First-principles data

Ru(0001) slab with H adatoms in threefold fcc sites at full monolayer coverage, surface Ru atom (bonded to 2 H and 9 Ru; level with the adsorbate-free surface's top heavy atom; one of 3 alike) beside reacted Hf(NEtMe)4 (turned into C12H33HfN4 (with H from the slab, with no bond to the surface)), adsorbate coverage of 0.63 per nm² by r²SCAN on r²SCAN+rVV10 geometries (remark: other products may be lower) -> initial-state Bader charge of Ru (no core hole) 0.10 e, Bader charge of Ru with the core hole (hole charge included) -0.21 e
interstitially incorporated Ru in amorphous ZnSnO3, in the +4 charge state, mean over the most stable site of each cell by r2SCAN (remark: a learned potential made the glass; charge or spin leaves the guest in some cells) -> QTAIM charge of Ru 1.96 e, N↑ − N↓ 3 Bohr magnetons